We ran DFT-LDA on the Cd_Ca defect in CaSc2O4 (Cmcm, orthorhombic) (1 in 6) (remark: doubtful: it includes the strain energy of another functional's geometry) and found that its energy of substitution is 4.65 eV.
When the Na_Sr defect in Sr2Pd4GeAs3 (C222, orthorhombic) (1 in 6) is calculated with DFT (PBEsol), the DOS near EF (about ±0.4 eV) is 0.515 states/eV per atom.
We ran DFT (PBEsol) on Ca2Nb4IrPt3 (Amm2, orthorhombic) and found that its average volume per atom is 20.5 Å^3/atom.
We ran EAM (force field) on the (110) surface plane of CoPt4Ni (P4/mmm, tetragonal) (3.8 Å film) and found that its γ_surf is 2.56 J m-2.
When the In_B defect in chalcopyrite CuBS2 (1 in 8) is calculated with HSE06 hybrid DFT (remark: doubtful: it includes the strain energy of another functional's geometry), the energy of substitution is 0.47 eV.
We ran DFT-LDA on the (110) surface plane of WNi2Cu (P4/mmm, tetragonal) (3.8 Å film) and found that its E_vac − EF is 4.66 eV.
When Ir2SnPb7 (Cm, monoclinic) is calculated with r2SCAN meta-GGA, the enthalpy of formation is -0.02 eV/atom.
We ran MACE-MPA-0 (machine-learned potential) on Ru2Pt3 (R-3m, rhombohedral) and found that its Hill shear modulus is 102.3 GPa, its Young's modulus E in the Hill approximation is 273.5 GPa, its elastic stiffness coefficient c11 is 491.5 GPa, its elastic stiffness coefficient c12 is 203.2 GPa, its elastic stiffness coefficient c13 is 174.3 GPa and its elastic stiffness coefficient c33 is 436.8 GPa.
When the Sb_Ge defect (site 1 of 2) in CdSnGe2O7 (Imma, orthorhombic) (1 in 8) is calculated with r2SCAN meta-GGA, the unit-cell edge length a is 6.764 Å, the b-axis lattice constant is 7.104 Å, the c-axis length is 9.949 Å, the average of the 6 shortest interatomic distances from the doping site is 1.994 Å and the change in cell volume per atom is 2.822 %.
We ran DFT (PBEsol) on the (110) surface plane of RuPt4Pd (P4/mmm, tetragonal) (7.7 Å film) and found that its E_vac − EF is 5.54 eV.
We ran r2SCAN meta-GGA on Ir8Rh2Co (C2/m, monoclinic) and found that its unit-cell edge length a is 13.74 Å, its b-axis lattice constant is 3.815 Å, its c-axis length is 6.026 Å, its density is 19.63 g/cm3, its mean nearest-neighbour distance is 2.673 Å and its conventional-cell β is 105.2 °.
When Na4NpO5 (I4/m, tetragonal) is calculated with r2SCAN meta-GGA, the calculated highest occupied to lowest unoccupied eigenvalue gap is 1.891 eV.